DFT results

1. the reaction SiF3N(CH3)2* → N(CH3)2* + SiF3* on Co/Si-terminated CoSi2(110): rev-vdW-DF2 (remark: a lower path, on which other bonds change too, may exist) N-Si distance in the transition state (breaking bond) 1.91 Å, magnitude of the transition state's imaginary frequency (rigid slab) 92 cm-1, net Bader charge on the adsorbate in the transition state -0.37 e, zero-point correction to the forward barrier -0.03 eV